When Mn5Fe2Pd7 in P4/mmm (on the lattice of Mn5Fe2Ni7) is calculated with DFT-r2SCAN, the calculated band gap E<sub>g</sub> is 0.00 eV.
We ran PBEsol+SOC on Ir<sub>7</sub>Cr in #225 and found that its calculated band gap E<sub>g</sub> is 0.00 eV.